First-principles data

1. gas-phase reaction P(OMe)3 → P(OMe)2 + OMe: PBE0-D3(BJ) P-L bond length in the reactant (L = leaving ligand, bound through O) 1.643 Å, cumulative Wiberg-Mayer bond order of the leaving ligand to the remaining fragment 0.79, relaxed force constant of the breaking bond 392 N/m, Bader charge of the leaving ligand in the reactant -0.77 e, non-ZPE-corrected dissociation energy to fragments in their unrelaxed geometries 387 kJ mol⁻¹
2. the gas-phase reaction PH2(OiPr) → PH2 + OiPr: PBE0-D3(BJ) P-L bond length in the reactant (L = leaving ligand, bound through O) 1.631 Å, cumulative Wiberg-Mayer bond order of the leaving ligand to the remaining fragment 0.87, relaxed force constant of the breaking bond 443 N/m, Bader charge of the leaving ligand in the reactant -0.76 e, non-ZPE-corrected dissociation energy to fragments in their unrelaxed geometries 342 kJ mol⁻¹
3. gas-phase reaction PCl2(OSiMe3) → PCl2 + OSiMe3: PBE0-D3(BJ) P-L bond length in the reactant (L = leaving ligand, bound through O) 1.573 Å, cumulative Wiberg-Mayer bond order of the leaving ligand to the remaining fragment 0.94, relaxed force constant of the breaking bond 538 N/m, Bader charge of the leaving ligand in the reactant -0.74 e, non-ZPE-corrected dissociation energy to fragments in their unrelaxed geometries 429 kJ mol⁻¹